First-principles data

CsErS2 [R-3m], (11-20) surface, 4.0 Å film / r2SCAN / net magnetization 0.75 μB per atom
RuNi4 [Immm], (010) surface, 5.3 Å film / r2SCAN / net magnetization 0.81 μB per atom
HfTi₃Au₄ [Fmm2] / r2SCAN / net magnetization 0.50 μB per atom
HoCsSe₂ [R3̄m] / mTASK / net magnetization 1.00 μB per atom
BaCaCoWO₆ [F4̄3m] / LDA / net magnetization 0.30 μB per atom
CoPt2Rh12 [I4/m] / HSE12s / net magnetization 1.36 μB per atom
CrMoRu₆Al₄ [Amm2] / rev-vdW-DF2 / net magnetization 0.12 μB per atom
FeCoPt₄Ni₄ [P4mm], (110) face, film thickness 5.6 Å / PBEsol / net magnetization 0.91 μB per atom
FeCo₂Ni₄ [R3m], (112̄0) face, film thickness 3.7 Å / r2SCAN / net magnetization 1.45 μB per atom
MnAu2Zn [Fm-3m] / MS2 / net magnetization 1.04 μB per atom; vs measured: MnAu2Zn (B2, Pm-3m): saturation moment per atom = 1.15 μB
MnHgTe2 [R-3m], (11-20) surface, 3.8 Å film / HSE06 / net magnetization 1.25 μB per atom
Ba₃NiS₄ [R3̄c] / PBEsol / net magnetization 0.25 μB per atom
BaCoSi [P4/nmm], (100) face, film thickness 7.8 Å / r2SCAN / net magnetization 0.12 μB per atom
Co3NiCu2 [P-6m2], (11-20) surface, 7.4 Å film / PBEsol / net magnetization 0.90 μB per atom
RhAg₂F₈ [C2/m], (001) face, film thickness 8.7 Å / r2SCAN / net magnetization 0.25 μB per atom
nickel / PBEsol / net magnetization 0.59 μB per atom; vs measured: saturation moment per atom = 0.606 μB (fcc, 0 K)